DFT results

Crystal; Symmetry; Case; Theory; Remark; Log10 of the permeability in atoms/(m s) (100 °C); Log10 of the permeability in atoms/(m s) (400 °C); Log10 of the permeability in atoms/(m s) (800 °C)
Os; P63/mmc, No. 194; N interstitial migration, along [001], the fastest diffusion direction, p(NH3) = p(H2) = 1 bar, assuming a dilute solution and no compound formation; r2SCAN+rVV10 + harmonic transition-state theory on rescaled r2SCAN geometries and vibrations; "the same calculation in r2SCAN missed its lab check on diffusivities; reaching this path from the most stable site may cost more"; -45.0; -14.5; -0.1